DFT results

Within HSE06, RbCa2Tl (space group Fm-3m) is found to have a computed band gap of 0.00 eV.
Within r²SCAN, MnNbO4 (space group P21/c) is found to have a density of 5.23 g/cm³ and a cohesive energy of 6.04 eV/atom. When MnNbO4 (rutile, P42/mnm) is measured, the density is 5.02 g/cm³ (293 K, pycnometry).
filled skutterudite Os4NdSb12 was studied in r²SCAN (remark: 4f levels left out), where its computed band gap equals 0.00 eV. In experiments on Os4NdSb12 (Im-3), the band gap is 0 eV (skutterudite, a metal, no gap).
Within r2SCAN+rVV10, Ni2VSb3 (space group Cmcm, no. 63) is found to have a lead of parallel spins over the best other order of -229 meV per magnetic atom.